In5Al3P4As4 [Cm]; GGA-PBEsol; electron band mass 0.07 m_0